Simulation summary

We ran ωB97M-V//ωB97X-D3(BJ) on gaseous AlF(NH2)2 (name: diamidofluoroaluminium) and found that its vertical ionisation energy (VIE) is 9.81 eV.

We ran DD-r²SCAN on Au incorporated on the Hf sublattice in HZO (HfZrO4) (Pc, monoclinic) (ordered phase of the alloy, minimum-energy defect configuration at each q) (remark: not checked against measurements) and found that its E(0/+) - E_VBM is 1.56 eV, its dε(+1/0)/dP, referenced to the VBM is -9 meV/GPa and its linear pressure coefficient of E_CBM − ε(+1/0) is 23 meV/GPa.

When the aqueous reaction H2O + Ge(OH)3(NH2) → NH3 + Ge(OH)4 (undissociated molecules at 1 mol/L in pure water, no explicit solvent) is calculated with PBE0-D3(BJ)/SMD//B3LYP-D4 (remark: checked against only a few measurements), the free energy of reaction ΔG_r (T = 25 °C) is -21.0 kJ/mol.

We ran r²SCAN on interstitial O at the hcp Ru (12 -10 -2 3)/(-4 -6 10 13) asymmetric 53° boundary (MLIP stability rank 12/161 (rank 1 most stable), solute coverage 0.77 atoms/nm²) (remark: not checked against measurements; it moved off that site as it relaxed) and found that its ΔE_seg (reference: solute at its most stable site in bulk Ru, negative = favourable) is -2.50 eV.

When the reaction GeH4(g) → GeH3* + H* (dissociative adsorption) at the two atoms of one dimer (bare Si and bare Si) on clean strained Si(001)-(2×1), ε_∥ = −1.5% (2.29 nm² slab cell) is calculated with rev-vdW-DF2//r²SCAN+rVV10 (remark: r2SCAN+rVV10 missed its lab check on barriers), the activation barrier relative to the adsorbed state is 0.38 eV, the transition state energy with respect to the isolated reactants is -0.02 eV and the backward reaction barrier is 2.13 eV.

When the gas-phase reaction ReCp(CO)2(PF3) → ReCp(CO)(PF3) + CO is calculated with a collision-limit estimate on PBE0-D3(BJ) (remark: not checked against measurements), the log10 of an upper bound on the high-pressure rate constant in s⁻¹ at 200 °C is -16.3, the log10 of an upper bound on the high-pressure rate constant in s⁻¹ at 300 °C is -10.3 and the log10 of an upper bound on the high-pressure rate constant in s⁻¹ at 400 °C is -6.1.

We ran scalar-relativistic r²SCAN on an isolated pair of neutral H and Ni atoms (lowest electronic state found, positive if the Ni end is positive) and found that its dipole moment with the atoms 0.05 Å apart is 0.35 D, its dipole moment with the atoms 0.07 Å apart is 0.42 D, its dipole moment with the atoms 0.1 Å apart is 0.42 D, its dipole moment with the atoms 0.125 Å apart is 0.42 D, its dipole moment with the atoms 0.15 Å apart is 0.44 D and its dipole moment with the atoms 0.2 Å apart is 0.51 D.

We ran r²SCAN on HSE06 geometries on Se on O's site in alpha-quartz SiO2 (P3221) (charge +1, spin 1/2, about C1 symmetry, nucleus: O with 2 Si at 1.59 to 1.64 Å, 3.0 Å from the atom with the most spin) and found that its ¹⁷O quadrupole coupling constant is -5.07 MHz and its spin density integrated over the atom's Voronoi cell is 0.026 electrons.

When the reaction Zr* + F* + Zn(C2H5)2(g) → Zr(C2H5)* + ZnF(C2H5)(g) at a top Zr atom (originally bonded to 6 F) on β-ZrF4(-111) slab (lateral cell area of 1.80 nm²) is calculated with RPBE//r²SCAN+rVV10 (remark: not checked against measurements), the ΔE_rxn for the ligand-uptake step is 1.35 eV.

We ran ωB97X-D3(BJ) on the gas-phase ligand-exchange TS for HfF4 + SiH2Cl2 → HfClF3 + SiH2ClF (on the S = 0 spin surface) and found that its length of the breaking Hf–F bond is 2.16 Å, its Mayer bond order of the scissile hafnium–fluorine bond is 0.38, its length of the breaking Si–Cl bond is 2.42 Å, its Mayer bond order of the scissile silicon–chlorine bond is 0.57, its Hf-Cl distance (forming bond) is 2.50 Å and its Hf–Cl Mayer bond order (forming bond) is 0.63.

When the reaction Ru(PhEt)(Et-chd) → Ru(PhEt)* + Et-chd* (Ru(PhEt)(Et-chd) = (1-ethyl-1,4-cyclohexadiene)(ethylbenzene)ruthenium) at a full inhibitor layer of butanethiol (bound by BuSH → C4H9S* + ½ H2; 5.6 per nm²) on pristine TiN(100) (lateral cell area: 1.78 nm²) is calculated with optB88-vdW//r²SCAN+rVV10 (remark: not checked against measurements; from a constrained structure, not a true saddle; its electronic state is in doubt; the inhibitors move aside, over an unknown barrier; the reference layer relaxed to a lower form), the TS energy relative to separated reactants is 7.88 eV, the activation energy from the adsorbed state is 8.60 eV and the shift of the transition-state energy by the inhibitor, inhibited less uninhibited surface, each at its best site is 7.90 eV.

When an extra Cl atom in amorphous Ta2N (in one cell, at the most stable site, with nearby atoms Ta 2.40, Ta 2.63, Ta 2.81, Ta 2.83, Ta 2.87, Ta 2.89 Å away, without zero-point energy) is calculated with r²SCAN (remark: not checked against measurements; a most stable site has a host atom moved to another place, and a lower one may have been missed; a learned potential made the glass), the solution energy per atom at the most stable site relative to Cl2 gas is -0.77 eV.

When the reaction Si-H + HF → Si-F + H2 of one molecule with one Si-H bond in amorphous SiN:H network in which H makes up 20% of the atoms (Si44N62H26 cell) (single representative bond, r = 1.47 Å, attacked Si: r(Si-H) = 1.47 Å, r(Si-N) = 1.74/1.75/1.77 Å, leaving H: bound to 1 Si) is calculated with r²SCAN on r²SCAN+rVV10 geometries (remark: not checked against measurements; the glass is a bond-switching model), the E(pre-reaction complex) − E(empty glass) − E(free molecule) is -0.62 eV.

When gaseous Rh(EtCp) (name: (ethylcyclopentadienyl)rhodium) is calculated with PBE0-D3(BJ)//ωB97X-D3(BJ) (remark: the singlet is spin-contaminated, so the true gap is probably about twice this), the relative electronic energy of the singlet (triplet = 0) is 0.26 eV.

When WF6 + Al(CH3)3 → W(CH3)F5 + Al(CH3)2F (gas-phase ligand exchange) is calculated with transition-state theory with Eckart tunneling on PW6B95-D3(BJ)//ωB97X-D3(BJ) (remark: not checked against measurements), the base-10 logarithm of the limiting high-pressure rate constant k_∞ in cm³ molecule⁻¹ s⁻¹ at 100 °C is -17.2, the base-10 logarithm of the limiting high-pressure rate constant k_∞ in cm³ molecule⁻¹ s⁻¹ at 200 °C is -16.6, the base-10 logarithm of the limiting high-pressure rate constant k_∞ in cm³ molecule⁻¹ s⁻¹ at 300 °C is -16.3 and the base-10 logarithm of the limiting high-pressure rate constant k_∞ in cm³ molecule⁻¹ s⁻¹ at 400 °C is -16.0.

When the aqueous equilibrium [LaCl(H2O)7]²⁺ + Cl⁻ ⇌ [LaCl2(H2O)7]⁺ is calculated with PBE0-D3(BJ)/SMD//B3LYP-D4 with no outer waters (remark: the same calculation in ωB97M-V/SMD missed its lab check; the method's mean absolute error on like measurements is 8.8 log units), the log10 of the stability constant at 25 °C is 4.2.

When the reaction [C4H10O3P]H* + Ru(EtCp)2 → [C4H10O3P]Ru(EtCp)* + EtCpH (Ru(EtCp)2 = bis(ethylcyclopentadienyl)ruthenium) at a full inhibitor layer of butylphosphonic acid (bound by BuPO3H2 + OH* → PC4H10O3* + H2O; 4.5 per nm²), less one molecule per cell, on hydroxylated (-111) surface of monoclinic ZrO2, with 4.5 bridging OH groups per nm² (lateral cell area: 1.33 nm²) is calculated with HSE06-D3(BJ)//r²SCAN+rVV10 (remark: not checked against measurements; from a constrained structure, not a true saddle; the reference layer relaxed to a lower form), the TS energy relative to separated reactants is 2.27 eV and the activation energy from the adsorbed state is 3.24 eV.

When the gas-phase reaction B(NHMe)3 → BH(NHMe)2 + HN=CH2 is calculated with transition-state theory on r²SCAN-D4//PBE0-D3(BJ) (remark: not checked against measurements), the log10 of the high-pressure-limit unimolecular rate constant k∞ in s⁻¹ at 200 °C is -21.9, the log10 of the high-pressure-limit unimolecular rate constant k∞ in s⁻¹ at 300 °C is -15.9 and the log10 of the high-pressure-limit unimolecular rate constant k∞ in s⁻¹ at 400 °C is -11.6.

When cyclo[C(CH2)CHCHCHCHCH]* on Mo(110) is calculated with RPBE//rev-vdW-DF2 (remark: the same calculation in rev-vdW-DF2 missed its lab check), the formation energy relative to CH4(g) and H2(g) is 6.93 eV.

We ran HSE06-D3(BJ)//r²SCAN+rVV10 on the reaction Ru(EtCp)2 → C14H17Ru* + H* (by C-H scission; Ru(EtCp)2 = bis(ethylcyclopentadienyl)ruthenium) at a full inhibitor layer of aniline (bound by aniline + OH* → C6H6N* + H2O; 3.6 per nm²) on Co native oxide surface model: wurtzite CoO(0001), 5.7 OH/nm², all bridging (lateral cell area: 1.40 nm²) (remark: not checked against measurements; an unconfirmed saddle) and found that its TS energy relative to separated reactants is 1.01 eV, its activation energy from the adsorbed state is 1.87 eV and its shift of the transition-state energy by the inhibitor, inhibited less uninhibited surface, each at its best site is 0.86 eV.

When the gas-phase reaction La(iBu)3 → LaH(iBu)2 + Me2C=CH2 is calculated with ωB97M(2)//PBE0-D3(BJ) (remark: not checked against measurements), the ΔH(298 K) of reaction is 109.6 kJ/mol.

We ran r²SCAN on a hydroxyl's O at interstitial H (charge +1) in amorphous In-Ga-Zn oxide (In:Ga:Zn = 3:1:1) (remark: such values missed their lab check; a learned potential made the glass; some sites include a lasting rearrangement of the glass) and found that its absolute value of C_Q(¹⁷O), averaged over 16 sites is 5.51 MHz, its minimum magnitude of the ¹⁷O quadrupolar coupling constant C_Q over 16 sites is 3.62 MHz, its highest absolute value of C_Q(¹⁷O) across 16 sites is 6.94 MHz and its ¹⁷O NQCC (C_Q) magnitude scatter (1σ, N = 16 sites) is 0.95 MHz.

When a 6-atom Al cluster on bare WC(0001), ending in W (unreacted with the surface) is calculated with GGA-PBEsol (remark: the same calculation in r2SCAN+rVV10 missed its lab check; a much lower form may have been missed; a larger cell may hold a lower, longer shape; the heaped form may be barely stable, or a saddle), the energy of the heaped or upright form less the flat-lying form is 3.45 eV.

When K incorporated on the Cu sublattice in copper(I) oxide (Cu2O) (Pn-3m, cubic) is calculated with DD-RSH-CAM, the only thermodynamically stable charge state is 0.00 e.